DFT results

Formula	Symmetry	System	Theory	N(E) within ~0.2 eV of EF [states/eV per atom]
delta-WN	P-6m2, No. 187	(11-20) surface, 8.5 Å thick film	DFT (LDA)	0.528